First-principles data

Compound	Case	Functional	Remark	Result
amorphous In-Zn oxide (In:Zn = 1:3)	O atom (bonded to 1 In and 3 Zn; 3.71 Å from the defect) at interstitial H (charge -1; as a hydroxyl; nearest metals Zn at 2.3 Å, Zn at 2.5 Å, Zn at 2.7 Å, In at 2.7 Å and In at 2.7 Å)	r²SCAN	such values missed their lab check; a learned potential made the glass; it may ionize in a larger cell; metals trap two of the electrons, and in HSE06 such forms are almost never as stable as charge +1	quadrupole coupling C_Q of ¹⁷O 1.35 MHz; field-gradient asymmetry η 0.51
amorphous In-Ga-Zn oxide (In:Ga:Zn = 5:1:6)	O atom (bonded to 1 In, 1 Ga and 1 Zn; 2.31 Å from the defect) at interstitial H (charge +1; as a hydroxyl; nearest metals In at 2.6 Å, In at 2.7 Å, In at 2.7 Å, Zn at 2.9 Å and Ga at 2.9 Å)	LAK on r²SCAN geometries	such values missed their lab check; a learned potential made the glass; includes a lasting rearrangement of the glass	quadrupole coupling C_Q of ¹⁷O 3.88 MHz
amorphous gallium-zinc oxide (5:1 Ga:Zn)	O atom (bonded to 2 Ga and 1 Zn; 3.78 Å from the defect) at an O vacancy (charge +2; the missing O was bonded to 3 Ga; nearest metals Ga at 2.0 Å, Ga at 2.1 Å, Ga at 2.7 Å, Ga at 2.9 Å and Ga at 3.3 Å)	HSE06 on r²SCAN geometries	such values missed their lab check; a learned potential made the glass; includes a lasting rearrangement of the glass	quadrupole coupling C_Q of ¹⁷O 5.84 MHz
amorphous phase of In-Ga-Zn-O with 1:3:6 cation stoichiometry	O atom (bonded to 1 In, 1 Ga and 1 Zn; 2.85 Å from the defect) at an O vacancy holding one H (charge +1; as H on metal; the missing O was bonded to 1 Ga and 3 Zn; nearest metals Zn at 1.8 Å, Zn at 1.8 Å, Zn at 2.7 Å, Zn at 2.9 Å and Ga at 2.9 Å)	HSE06 on r²SCAN geometries	such values missed their lab check; a learned potential made the glass; includes a lasting rearrangement of the glass	quadrupole coupling C_Q of ¹⁷O 5.91 MHz
amorphous Ga-Zn oxide (Ga:Zn = 2:1)	O atom (bonded to 2 Ga and 1 Zn; 2.66 Å from the defect) at interstitial H (charge -1; as a hydroxyl; nearest metals Ga at 2.4 Å, Ga at 2.6 Å, Ga at 2.8 Å, Ga at 2.9 Å and Ga at 3.1 Å)	LAK on r²SCAN geometries	such values missed their lab check; a learned potential made the glass; metals trap two of the electrons	quadrupole coupling C_Q of ¹⁷O 5.28 MHz
amorphous In-Ga-Zn oxide (In:Ga:Zn = 1:2:1)	O atom (bonded to 1 In, 1 Ga and 2 Zn; to 1 In, 1 Ga and 1 Zn without the defect; 3.64 Å from the defect) at an O vacancy (charge 0; the missing O was bonded to 2 In, 1 Ga and 1 Zn; nearest metals Zn at 1.7 Å, In at 2.1 Å, In at 2.1 Å, Ga at 2.5 Å and In at 3.3 Å)	HSE06 on r²SCAN geometries	such values missed their lab check; a learned potential made the glass	quadrupole coupling C_Q of ¹⁷O 1.99 MHz
amorphous phase of In-Ga-Zn-O with 1:4:1 cation stoichiometry	O atom (bonded to 2 In and 1 Ga at 1.91 to 2.16 Å), defect-free, quenched sample 4	r²SCAN	such values missed their lab check; a learned potential made the glass	quadrupole coupling C_Q of ¹⁷O 3.69 MHz; field-gradient asymmetry η 0.19
amorphous gallium-zinc oxide (1:2 Ga:Zn)	O atom (bonded to 1 Ga and 2 Zn; 3.36 Å from the defect) at an O vacancy holding one H (charge +1; as H on metal; the missing O was bonded to 3 Ga; nearest metals Ga at 1.8 Å, Ga at 1.9 Å, Ga at 2.5 Å, Zn at 3.4 Å and Zn at 3.6 Å)	LAK on r²SCAN geometries	such values missed their lab check; a learned potential made the glass; includes a lasting rearrangement of the glass	quadrupole coupling C_Q of ¹⁷O 4.61 MHz
amorphous indium-gallium oxide (2:1 In:Ga)	O atom (bonded to 1 In and 2 Ga; 3.22 Å from the defect) at an O vacancy holding one H (charge +1; as H on metal; the missing O was bonded to 2 In and 1 Ga; nearest metals Ga at 1.9 Å, In at 2.1 Å, In at 2.4 Å, Ga at 3.0 Å and In at 3.1 Å)	r²SCAN	such values missed their lab check; a learned potential made the glass	quadrupole coupling C_Q of ¹⁷O 4.67 MHz; field-gradient asymmetry η 0.51
amorphous phase of In-Ga-Zn-O with 4:1:1 cation stoichiometry	O atom (bonded to 4 In; 3.38 Å from the defect) at interstitial H (charge +1; as a hydroxyl; nearest metals In at 2.4 Å, In at 2.6 Å, In at 2.7 Å, Ga at 2.8 Å and Ga at 2.8 Å)	HSE06 on r²SCAN geometries	such values missed their lab check; a learned potential made the glass; includes a lasting rearrangement of the glass	quadrupole coupling C_Q of ¹⁷O -1.45 MHz
amorphous phase of In-Ga-Zn-O with 2:3:1 cation stoichiometry	O atom (bonded to 2 In and 1 Zn at 1.97 to 2.11 Å), defect-free, quenched sample 7	HSE06 on r²SCAN geometries	such values missed their lab check; a learned potential made the glass	quadrupole coupling C_Q of ¹⁷O 3.92 MHz
amorphous gallium-zinc oxide (1:1 Ga:Zn)	O atom (bonded to 1 Ga and 3 Zn; 3.68 Å from the defect) at an O vacancy (charge +2; the missing O was bonded to 2 Ga and 2 Zn; nearest metals Ga at 1.8 Å, Ga at 2.0 Å, Zn at 2.1 Å, Zn at 2.6 Å and Zn at 3.4 Å)	HSE06 on r²SCAN geometries	such values missed their lab check; a learned potential made the glass	quadrupole coupling C_Q of ¹⁷O -3.36 MHz
amorphous gallium-zinc oxide (1:5 Ga:Zn)	O atom (bonded to 4 Zn; 2.86 Å from the defect) at interstitial H (charge +1; as a hydroxyl; nearest metals Zn at 2.5 Å, Zn at 2.5 Å, Ga at 2.7 Å, Zn at 2.9 Å and Zn at 3.3 Å)	r²SCAN	such values missed their lab check; a learned potential made the glass	quadrupole coupling C_Q of ¹⁷O -1.38 MHz; field-gradient asymmetry η 0.81
amorphous In-Ga oxide (In:Ga = 3:1)	O atom (bonded to 3 In; 3.26 Å from the defect) at interstitial H (charge -1; as a hydroxyl; nearest metals In at 2.5 Å, In at 2.6 Å, In at 2.8 Å, In at 3.0 Å and In at 3.3 Å)	r²SCAN	such values missed their lab check; a learned potential made the glass; it may ionize in a larger cell; metals trap two of the electrons, and in HSE06 such forms are almost never as stable as charge +1	quadrupole coupling C_Q of ¹⁷O 3.59 MHz; field-gradient asymmetry η 0.65
amorphous In-Ga-Zn oxide (In:Ga:Zn = 2:1:2)	O atom (bonded to 1 In and 3 Zn; 3.00 Å from the defect) at an O vacancy holding one H (charge -1; as H on metal; the missing O was bonded to 2 In and 2 Zn; nearest metals In at 2.0 Å, Zn at 2.0 Å, In at 2.1 Å, Zn at 2.3 Å and Ga at 3.4 Å)	r²SCAN	such values missed their lab check; a learned potential made the glass; it may ionize in a larger cell; metals trap two of the electrons, and in HSE06 such forms are almost never as stable as charge +1	quadrupole coupling C_Q of ¹⁷O 1.31 MHz; field-gradient asymmetry η 0.79
amorphous indium-gallium oxide (1:5 In:Ga)	O atom (bonded to 2 In and 2 Ga at 1.91 to 2.36 Å), defect-free, quenched sample 4	HSE06 on r²SCAN geometries	such values missed their lab check; a learned potential made the glass; the sign means little, as η is near 1	quadrupole coupling C_Q of ¹⁷O -1.65 MHz
amorphous In-Zn oxide (In:Zn = 5:1)	O atom (bonded to 3 In; 3.46 Å from the defect) at an O vacancy (charge +2; the missing O was bonded to 3 In; nearest metals In at 2.3 Å, In at 2.5 Å, In at 3.2 Å, In at 3.6 Å and In at 3.7 Å)	r²SCAN	such values missed their lab check; a learned potential made the glass; includes a lasting rearrangement of the glass	quadrupole coupling C_Q of ¹⁷O -4.08 MHz; field-gradient asymmetry η 0.80
amorphous In-Ga-Zn oxide (In:Ga:Zn = 1:3:2)	O atom (bonded to 1 In, 1 Ga and 1 Zn; 3.98 Å from the defect) at interstitial H (charge -1; as H on metal; nearest metals Zn at 1.6 Å, Ga at 1.9 Å, Ga at 2.7 Å, Zn at 2.7 Å and Zn at 3.6 Å)	r²SCAN	such values missed their lab check; a learned potential made the glass; usually not the lowest form at this charge	quadrupole coupling C_Q of ¹⁷O 4.97 MHz; field-gradient asymmetry η 0.62
amorphous indium-gallium oxide (1:2 In:Ga)	O atom (bonded to 1 In and 2 Ga; 3.38 Å from the defect) at an O vacancy (charge 0; the missing O was bonded to 2 In and 1 Ga; nearest metals Ga at 1.4 Å, In at 2.1 Å, In at 2.5 Å, Ga at 2.9 Å and Ga at 3.3 Å)	HSE06 on r²SCAN geometries	such values missed their lab check; a learned potential made the glass; the sign means little, as η is near 1	quadrupole coupling C_Q of ¹⁷O 5.46 MHz
amorphous indium-zinc oxide (2:1 In:Zn)	O atom (bonded to 2 In and 1 Zn; 3.63 Å from the defect) at interstitial H (charge -1; as a hydroxyl; nearest metals Zn at 2.5 Å, Zn at 2.7 Å, In at 2.7 Å, In at 3.0 Å and In at 3.0 Å)	HSE06 on r²SCAN geometries	such values missed their lab check; a learned potential made the glass; the structure isn't a minimum in HSE06; it may ionize in a larger cell; metals trap two of the electrons, and in HSE06 such forms are almost never as stable as charge +1; includes a lasting rearrangement of the glass	quadrupole coupling C_Q of ¹⁷O 5.10 MHz
amorphous phase of In-Ga-Zn-O with 3:1:1 cation stoichiometry	O atom (bonded to 3 In; 3.91 Å from the defect) at an O vacancy (charge +2; the missing O was bonded to 2 In and 2 Zn; nearest metals Zn at 2.1 Å, In at 2.2 Å, In at 2.4 Å, Zn at 3.1 Å and In at 3.8 Å)	r²SCAN	such values missed their lab check; a learned potential made the glass	quadrupole coupling C_Q of ¹⁷O 5.06 MHz; field-gradient asymmetry η 0.16
amorphous In2O3	O atom (bonded to 4 In; 3.21 Å from the defect) at interstitial H (charge -1; as H on metal; nearest metals In at 1.9 Å, In at 2.0 Å, In at 2.9 Å, In at 3.3 Å and In at 3.4 Å)	r²SCAN	such values missed their lab check; a learned potential made the glass; the structure isn't a minimum in HSE06; usually not the lowest form at this charge	quadrupole coupling C_Q of ¹⁷O -2.44 MHz; field-gradient asymmetry η 0.59
amorphous phase of In-Ga-Zn-O with 3:2:1 cation stoichiometry	O atom (bonded to 3 In; 2.91 Å from the defect) at an O vacancy holding one H (charge -1; as H on metal; the missing O was bonded to 2 In, 1 Ga and 1 Zn; nearest metals Ga at 1.9 Å, Zn at 2.1 Å, In at 2.2 Å, In at 2.4 Å and In at 3.6 Å)	HSE06 on r²SCAN geometries	such values missed their lab check; a learned potential made the glass; it may ionize in a larger cell; metals trap two of the electrons, and in HSE06 such forms are almost never as stable as charge +1	quadrupole coupling C_Q of ¹⁷O 5.73 MHz
amorphous indium-zinc oxide (1:2 In:Zn)	O atom (bonded to 2 In and 2 Zn; 3.38 Å from the defect) at interstitial H (charge +1; as a hydroxyl; nearest metals Zn at 2.4 Å, Zn at 2.5 Å, Zn at 2.6 Å, In at 2.7 Å and Zn at 3.0 Å)	r²SCAN	such values missed their lab check; a learned potential made the glass	quadrupole coupling C_Q of ¹⁷O 1.94 MHz; field-gradient asymmetry η 0.55
amorphous indium-zinc oxide (1:1 In:Zn)	O atom (bonded to 1 In and 3 Zn at 1.96 to 2.14 Å), defect-free, quenched sample 5	HSE06 on r²SCAN geometries	such values missed their lab check; a learned potential made the glass	quadrupole coupling C_Q of ¹⁷O -1.93 MHz